Computed values

Compound & System & Theory & Remark & Desorption energy of the etching product [eV] \\
\hline
pristine amorphous Al2O3 surface & reaction AlCl3(PMe3)2* + 3 H* (on O) → Al vacancy holding 3 H + AlCl3(PMe3)2(g) at a top Al atom (originally bonded to 3 O), 1.11 nm² slab cell & r2SCAN+rVV10 & not checked against measurements; a state may be metastable; one patch of a glass that a learned potential made & 1.63 \\
amorphous HfO2 (6.7 F nm⁻²) & reaction Hf(HCOO)3* + F* → Hf vacancy + HfF(HCOO)3(g) at a top Hf atom (originally bonded to 5 F and 1 O), 1.19 nm² slab cell & rev-vdW-DF2//r2SCAN+rVV10 & not checked against measurements; a state may be metastable; one patch of a glass that a learned potential made; the surface is metastable, as it has a lower form & 4.47 \\
α-AlF3(01-12) with one added AlF3 unit & reaction Al(acac)2* + F* → AlF(acac)2(g) at the added Al atom (originally bonded to 5 F), 1.92 nm² cell & r2SCAN+rVV10 & not checked against measurements; a state may be metastable & 3.78 \\